First-principles data

## O-site F dopant in amorphous InGaZnO (In/Ga/Zn = 2/2/1), at an O site originally bonded to Ga at 1.79 Å, In at 2.10 Å, In at 2.12 Å, Fermi level at the conduction band minimum, against ½F2 and ½O2
r2SCAN meta-GGA results
remark: a learned potential made the glass; not checked against measurements; one site in one model
charged-state formation energy (q = +1): -0.78 eV